With PBEsol, we obtain for Sr4BaO5 (I4/mmm) (remark: without LO-TO splitting) an ω_max(Γ) of 438 cm^-1.
With PBEsol, we obtain for CrC (Fm-3m) (+1.6% biaxial strain in the (110) plane, other dimensions held) a calculated band-gap energy of 0.00 eV.
With HSE06, we obtain for TiP-type HfP (P63/mmc) a calculated band-gap energy of 0.00 eV.
Calculations on WMoRh2 (Pmm2) with AM05 (remark: doubtful) yield an average Fermi velocity of 4.976 10⁵ m/s.